Task: estimate the r2SCAN+rVV10 result for C₈H₇Cl₂N₃S (space group #2).
Answer: ΔE_f -0.04 eV/atom

Task: estimate the HSE06 result for PdCa₄N₂ (space group #63).
Answer: computed E_g 0.76 eV